BaAlGaB2O7 (space group R3) by HSE06 -> theoretical bandgap energy 6.1 eV
Ag3AuC4N4S4 (space group P1, no. 1) by AM05 -> theoretical bandgap energy 2.5 eV
Ag4SiSe4(010) surface (space group Cm, no. 8), 8.8 Å thick film by r²SCAN+D3(BJ) -> theoretical bandgap energy 0.5 eV
LaMo2Si2C (space group P4/mmm) by GGA-PBEsol -> theoretical bandgap energy 0.0 eV
Y2Pt4InGa (space group P-3m1), (10-10) surface, 3.8 Å film by HISS+SOC -> theoretical bandgap energy 0.0 eV
Pb3S2Se(100) surface (space group Immm, no. 71), 8.4 Å thick film by GGA-PBEsol -> theoretical bandgap energy 1.2 eV
HfSe2I2 (space group P-1, no. 2) by HSE06+D3 -> theoretical bandgap energy 2.1 eV
Ga10AlInSb8As4 (space group P1) by LDA -> theoretical bandgap energy 0.0 eV
Zn4O3S (space group I-42m, no. 121) by HSE06 -> theoretical bandgap energy 2.3 eV
Cd4FeOSe4 (space group I-4), (100) surface, 18.1 Å film by HSE06 (remark: doubtful) -> theoretical bandgap energy 0.8 eV
Sr3Cu2O5 (space group Immm, no. 71) by HSE06 -> theoretical bandgap energy 0.0 eV
CaCo4As2 (space group P42/mnm) by HISS -> theoretical bandgap energy 0.0 eV